formula, space group, case, method, remark, isotropic ²⁹Si hyperfine coupling a [MHz], axial ²⁹Si hyperfine coupling b (A∥ = a + 2b) [MHz]
beta-Si3N4, P63/m, "(B(Si) + O(N)) complex, charge -1, spin 1/2, on the N site with 3 Si at a mean 1.74 Å, about C1 symmetry, nucleus: Si with 4 N at 1.71 to 1.80 Å and 1 B at 2.27 Å, 2.27 Å from the atom with the most spin", PBEsol on HSE06 geometries, this charge is never the stable one; the isotropic part lacks core polarization, -9.31, -11.7
Si, -, "(Sn(Si) + Zn(Si)) complex, charge -1, spin 1/2, about C3v symmetry, nucleus: Si with 3 Si at 2.34 to 2.35 Å and 1 Sn at 2.53 Å, 2.53 Å from the atom with the most spin, mean of 3 alike", PBEsol on HSE06 geometries, the isotropic part lacks core polarization, -4.22, -3.61